Simulation summary

When interstitial H (charge +1; 1.2 Å into the amorphous SiO2 from the interface; nearest its centre are H at 0.0 Å, O at 1.0 Å and Si at 2.3 Å) in a stack of SiO2 film on the Si(110) substrate is calculated with PBEsol on HSE06 geometries (remark: atoms' shifts narrowly missed their lab check; one small model of the interface), the initial-state O 1s XPS shift produced by the defect at a single atomic site 3.4 Å from its center is 0.90 eV and the initial-state Si 2p XPS shift produced by the defect at a single atomic site 3.7 Å from its center is 0.44 eV.